First-principles data

| Compound | System | Theory | Remark | Result |
|---|---|---|---|---|
| amorphous Ga-Zn oxide (Ga:Zn = 2:1) | O atom (neighbours Ga at 1.83 Å (which has 3 O), Ga at 1.98 Å (5 O), Ga at 2.07 Å (5 O); 2.87 Å from the defect) at an O vacancy (charge 0; the missing O was bonded to 2 Ga and 1 Zn; nearest metals Ga at 1.5 Å, Ga at 1.6 Å, Zn at 1.6 Å, Zn at 3.7 Å and Ga at 3.8 Å) | LAK with a full core hole on r2SCAN geometries | such values missed their lab check; a learned potential made the glass | O K-edge absorption onset shift relative to the same atom without the defect -0.68 eV; shift in the center of gravity of the O K-edge absorption relative to the same atom without the defect 0.03 eV |
| In-Zn-O in the amorphous phase (In:Zn at. ratio 1:1) | O atom (of a hydroxyl; neighbours In at 2.19 Å (which has 5 O), In at 2.27 Å (6 O), In at 2.29 Å (6 O); H at 0.987 Å; 0.99 Å from the defect) at interstitial H (charge +1; as a hydroxyl; nearest metals In at 2.6 Å, In at 2.7 Å, In at 2.8 Å, Zn at 3.0 Å and In at 3.1 Å) | LAK with a full core hole on r2SCAN geometries | such values missed their lab check; a learned potential made the glass | O K-edge absorption onset shift relative to the same atom without the defect 2.17 eV; shift in the center of gravity of the O K-edge absorption relative to the same atom without the defect 1.37 eV |
| amorphous InGaZnO_x (In/Ga/Zn molar ratio 3/2/1) | O atom (neighbours Ga at 1.88 Å (which has 4 O), Ga at 2.01 Å (5 O), In at 2.13 Å (5 O), In at 2.45 Å (5 O); 3.39 Å from the defect) at an O vacancy (charge 0; the missing O was bonded to 1 In, 1 Ga and 2 Zn; nearest metals In at 1.7 Å, Zn at 1.9 Å, Zn at 2.2 Å, Ga at 2.6 Å and In at 3.6 Å) | LAK with a full core hole on r2SCAN geometries | such values missed their lab check; a learned potential made the glass; includes a lasting rearrangement of the glass | O K-edge absorption onset shift relative to the same atom without the defect -0.15 eV; shift in the center of gravity of the O K-edge absorption relative to the same atom without the defect 0.20 eV |
| low-density amorphous InGaZnO₄ (5.24 g/cm³) | O atom (of a hydroxyl; neighbours Zn at 2.00 Å (which has 4 O), Zn at 2.06 Å (4 O), Zn at 2.11 Å (4 O); H at 0.987 Å; 0.99 Å from the defect) at interstitial H (charge +1; as a hydroxyl; nearest metals Zn at 2.4 Å, Zn at 2.4 Å, Zn at 2.7 Å, In at 2.8 Å and Ga at 2.9 Å) | LAK with a full core hole on r2SCAN geometries | such values missed their lab check; a learned potential made the glass; includes a lasting rearrangement of the glass | O K-edge absorption onset shift relative to the same atom without the defect 1.91 eV; shift in the center of gravity of the O K-edge absorption relative to the same atom without the defect 1.03 eV |
| amorphous InGaZnO_x (In/Ga/Zn molar ratio 1/4/1) | O atom (of those within 4 Å) whose 1s level changes most at an O vacancy (charge 0) | LAK with a full core hole on r2SCAN geometries | such values missed their lab check; a learned potential made the glass; some sites may ionize in a larger cell; some sites include a lasting rearrangement of the glass | O K-edge XAS onset shift versus the same atom in the defect-free cell, averaged over 8 sites with 3 Ga neighbours -0.17 eV; avg. O K-edge XAS ΔE_onset (8 sites bonded to 1 In + 2 Ga, ref. same atom without defect) -0.19 eV; O K-edge XAS onset shift versus the same atom in the defect-free cell, averaged over 3 sites with 1 In, 1 Ga and 1 Zn neighbours -0.24 eV; average shift in the center of gravity of the O K-edge absorption spectrum relative to the same atom without the defect (32 sites) -0.05 eV; shift in the center of gravity of the O K-edge absorption spectrum relative to the same atom in the defect-free structure, lowest value among 32 sites -0.62 eV; O K-edge XAS center-of-mass shift relative to the same atom with no defect (top of the range over 32 sites) 0.36 eV |
| amorphous In-Zn oxide (In:Zn = 1:5) | O atom (neighbours Zn at 1.90 Å (which has 3 O), Zn at 1.94 Å (4 O), Zn at 1.98 Å (4 O), Zn at 2.03 Å (4 O); 3.02 Å from the defect) at an O vacancy (charge 0; the missing O was bonded to 1 In and 3 Zn; nearest metals In at 2.1 Å, Zn at 2.2 Å, Zn at 2.5 Å, Zn at 2.7 Å and Zn at 3.1 Å) | LAK with a full core hole on r2SCAN geometries | such values missed their lab check; a learned potential made the glass; it may ionize in a larger cell | O K-edge absorption onset shift relative to the same atom without the defect -0.05 eV; shift in the center of gravity of the O K-edge absorption relative to the same atom without the defect 0.16 eV |
| amorphous In-Ga-Zn oxide (In:Ga:Zn = 3:1:1) | O atom (neighbours In at 2.08 Å (which has 5 O), In at 2.20 Å (6 O), In at 2.22 Å (5 O), In at 2.34 Å (5 O); 2.47 Å from the defect) at an O vacancy (charge +2; the missing O was bonded to 3 In and 1 Zn; nearest metals In at 2.2 Å, In at 2.4 Å, Zn at 2.7 Å, In at 2.7 Å and Zn at 2.9 Å) | LAK with a full core hole on r2SCAN geometries | such values missed their lab check; a learned potential made the glass | O K-edge absorption onset shift relative to the same atom without the defect -0.18 eV; shift in the center of gravity of the O K-edge absorption relative to the same atom without the defect 0.02 eV |
| Ga-Zn-O in the amorphous phase (Ga:Zn at. ratio 1:1) | O atom (neighbours Ga at 1.87 Å (which has 4 O), Ga at 1.89 Å (4 O), Ga at 1.91 Å (3 O); 2.98 Å from the defect) at an O vacancy (charge 0; the missing O was bonded to 1 Ga and 2 Zn; nearest metals Ga at 1.4 Å, Zn at 1.5 Å, Zn at 1.8 Å, Ga at 3.3 Å and Ga at 3.4 Å) | r2SCAN with half a core hole | such values missed their lab check; a learned potential made the glass | O K-edge absorption onset shift relative to the same atom without the defect -0.92 eV; shift in the center of gravity of the O K-edge absorption relative to the same atom without the defect -0.05 eV |